ZnErCsTe$_3$ in Cmcm, no. 63 was studied in HSE06 (remark: 4f levels left out), where its calculated band gap E$_g$ equals 2.11 eV. In the lab, it shows a band gap of 2.12 eV (orthorhombic, approximate).
SrCaP2O7 in C2 was studied in r2SCAN, where its calculated band gap E$_g$ equals 5.76 eV.